compound & space group & system & functional & remark & net magnetic moment [μB/atom] \\
\hline
ErHCl & No. 166 & two-dimensional structure, 2-layer-thick film & rVV10 & - & 0.88 \\
Ni2CuAg5Al2 & Pm & - & WC & - & 0.07 \\
Ni$_2$Co$_2$RuFe$_3$ & No. 42 & - & PBEsol & - & 1.21 \\
PdCrP & - & (10$\bar{1}$0)-oriented film, t ≈ 11 Å, outermost Cr atoms replaced with Mn & HSE06 & - & 1.18 \\
rock-salt neptunium monosulfide & - & (001) facet, film thickness 10.8 Å & r2SCAN & - & 2.15 \\
ZnCoIr$_2$ & No. 160 & (11$\bar{2}$0) facet, film thickness 5.4 Å & PBEsol & - & 0.54 \\
NbV4Fe5 & P4/mmm & (110) surface, 4.0 Å film & MS1 & doubtful & 0.10 \\
LaCrAs2 & R-3m & (11-20) surface, 8.0 Å film & r2SCAN+rVV10 & - & 0.76 \\
Ni$_2$PdPtFe$_6$ & No. 99 & (110) facet, film thickness 7.5 Å & AM05 & - & 1.94 \\
PtGdP & No. 187 & (11$\bar{2}$0) facet, film thickness 4.1 Å & HSE06 & - & 2.34 \\
VCsS$_2$ & No. 15 & - & PBEsol & - & 0.11 \\
FeMn$_3$Hf$_2$ & No. 194 & - & vdW-DF2 & - & 0.87 \\
NdPdPb$_{2}$ & Cmcm, no. 63 & - & HSE06 & - & 0.80 \\
CrSc$_2$F$_8$ & No. 12 & - & PBEsol & - & 0.36 \\
MoVF$_6$ & No. 148 & - & LDA+U & - & 0.62 \\
ordered MnCl$_{0.5}$I$_{2.5}$ & No. 38 & - & r2SCAN+rVV10 & - & 1.00 \\
InCo$_4$O$_8$ & No. 216 & (001) facet, film thickness 8.1 Å & r2SCAN & - & 0.08 \\
CuRh$_5$Fe$_4$ & No. 123 & (101) facet, film thickness 5.8 Å & PBEsol & - & 1.68 \\
Pd$_5$V$_4$ & - & (001)-oriented film, t ≈ 7 Å, outermost Pd atoms replaced with Pt & PBEsol & - & 0.09 \\
Zr$_2$Ge & - & (100)-oriented film, t ≈ 10 Å, outermost Zr atoms replaced with Ti & PBEsol & - & 0.10 \\
barium cobaltite (BaCoO$_3$) & No. 63 & (100) facet, film thickness 8.5 Å & HISS & - & 0.60 \\
Co$_2$CaB$_2$N & No. 139 & - & HSE06 & - & 0.21 \\
CdI2-type vanadium(II) bromide & No. 164 & two-dimensional structure, 2-layer-thick film & LDA & not the ground state & 1.00 \\
MnCs$_2$F$_2$Cl$_4$ & No. 139 & (100) facet, film thickness 3.4 Å & HISS & - & 0.33 \\